compound, symmetry, method, shear modulus [GPa], Young's modulus [GPa]
Rh2Si, "Pnma, #62", DFT (PBE), 76.9, 207